Calculated properties

When the decomposition of surface-bound SiH4 to surface-bound SiH3 and H on Mo(110) with 3.6 coadsorbed Br atoms per nm² (supercell area of 1.12 nm²) is calculated with harmonic transition-state theory on rev-vdW-DF2 (remark: this method missed its lab check on clean surfaces' barriers; an adsorbed state may be short-lived), the log10 of the backward rate constant in s⁻¹ (300 °C, per site at unit coverages) is 7.3.

We ran harmonic transition-state theory on r2SCAN+rVV10//rev-vdW-DF2 on the reaction Rh(CO)* → Rh* + CO* on Rh(111) precovered with 9.9 AlCl per nm² (supercell area of 1.01 nm²) (remark: the same calculation in rev-vdW-DF2 missed its lab check on clean surfaces' barriers; the layer rearranges into a higher form than its reference, and a lower one may exist; an adsorbed state may be short-lived; the slab's lower magnetic state isn't used) and found that its log10 of the backward rate constant in s⁻¹ (300 °C, per site at unit coverages) is 6.3.

When the reaction Ti(CH3)Cl3* + SiCl3* → Ti(CH3)Cl2* + SiCl4* on Si-terminated C54-TiSi2(111) is calculated with harmonic transition-state theory on RPBE//rev-vdW-DF2 (remark: a pose that displaces a surface atom is lower; only an estimate, as no saddle converged), the log10 of the backward rate constant in s⁻¹ (300 °C, per site at unit coverages) is 3.3.

We ran harmonic transition-state theory on r2SCAN+rVV10//rev-vdW-DF2 on Ru(PF3)2* dissociation to Ru(PF3)* + PF3* on RuAl(100)-Al (remark: the same calculation in rev-vdW-DF2 missed its lab check on barriers; an adsorbate has partly split) and found that its log10 of the backward rate constant in s⁻¹ (300 °C, per site at unit coverages) is 1.7.

When NH3_ads + I_ads → NH2_ads + HI_ads on the Si termination of hexagonal MoSi2(10-11) is calculated with harmonic transition-state theory on optB88-vdW//rev-vdW-DF2 (remark: the same calculation in rev-vdW-DF2 missed its lab check on barriers), the log10 of the backward rate constant in s⁻¹ (300 °C, per site at unit coverages) is 7.3.

When CH2NH2* dissociation to CH2NH* and H* on the Mo/N termination of β-Mo2N(001) is calculated with harmonic transition-state theory on RPBE//rev-vdW-DF2, the log10 of the backward rate constant in s⁻¹ (300 °C, per site at unit coverages) is 0.6.

When the reaction RuF* → Ru* + F* on Ru(0001) precovered with 7.9 SiF per nm² (supercell area of 1.02 nm²) is calculated with harmonic transition-state theory on optB88-vdW//rev-vdW-DF2 (remark: the same calculation in rev-vdW-DF2 missed its lab check on clean surfaces' barriers; the layer has a lower arrangement that the search missed; the barrier may be too high, as the path starts above the reactants' lowest state; counts from the reactant's rearranged layer; the top may be too high, as its layer is in a higher form than the reactant's; the search may have missed a lower arrangement of the layer; a lower path, on which other bonds change too, may exist), the log10 of the backward rate constant in s⁻¹ (300 °C, per site at unit coverages) is -3.4.

When the bond scission of adsorbed C2H6 that gives C2H5* and H* on copper (111) is calculated with harmonic transition-state theory on RPBE//rev-vdW-DF2, the log10 of the backward rate constant in s⁻¹ (300 °C, per site at unit coverages) is 8.9 and the log10 of the reaction probability per collision from the gas (300 °C) is -18.3.

We ran harmonic transition-state theory on RPBE//rev-vdW-DF2 on dissociation of adsorbed WO2F into WO2* and F* on Si-terminated t-WSi2(112) (tetragonal) (remark: the surface itself rearranges) and found that its log10 of the backward rate constant in s⁻¹ (300 °C, per site at unit coverages) is 1.8.

When bond scission in adsorbed SiH4 yielding SiH3* + H* on the Ni/Si termination of NiSi(010) (Miller indices for b < a < c) is calculated with harmonic transition-state theory on r2SCAN+rVV10//rev-vdW-DF2 (remark: the same calculation in rev-vdW-DF2 missed its lab check on barriers; a pose with a barely broken bond is lower), the log10 of the backward rate constant in s⁻¹ (300 °C, per site at unit coverages) is 5.9.

When the reaction I2* → 2 I* on N-terminated ε-TaN(10-11) is calculated with harmonic transition-state theory on RPBE//rev-vdW-DF2 (remark: no saddle, as the path falls straight to the products; a reactant or product has no intact minimum), the log10 of the backward rate constant in s⁻¹ (300 °C, per site at unit coverages) is -11.8.

When the reaction Co(EtCp)* → Co* + (EtCp)* on Al/Co-terminated CoAl(110) is calculated with harmonic transition-state theory on RPBE//rev-vdW-DF2 (remark: may include the slab's own magnetism; the program warned about an electronic state; DFT didn't follow the whole path), the log10 of the backward rate constant in s⁻¹ (300 °C, per site at unit coverages) is 5.7.

When the reaction Cu(iPr-amd)* + H* → Cu* + HiPr-amd* on Al-terminated θ-CuAl2(001) (HiPr-amd: N,N'-diisopropylacetamidine, iPr-amd: N,N'-diisopropylacetamidinate) is calculated with harmonic transition-state theory on r2SCAN+rVV10//rev-vdW-DF2 (remark: the same calculation in rev-vdW-DF2 missed its lab check on barriers; the surface itself rearranges; the saddle is only one stage's, and another may be higher; DFT didn't follow the whole path), the log10 of the backward rate constant in s⁻¹ (300 °C, per site at unit coverages) is 2.6.

We ran harmonic transition-state theory on RPBE//rev-vdW-DF2 on the reaction cyclo[CH(SiCl3)CHCHCHCH]* → cyclo[CH(SiCl2)CHCHCHCH]* + Cl* on Sc/Si-terminated ScSi(010) (axes c < a < b) (remark: the program warned about an electronic state) and found that its log10 of the backward rate constant in s⁻¹ (300 °C, per site at unit coverages) is -12.0.